DFT results

DFT-PBE run on NbSeSBr2 (Cm) (remark: doubtful: it includes the strain energy of another functional's geometry) finished: energy of mixing from NbSe2Br2 and NbS2Br2 in the C2/m structure = 7.861 meV/atom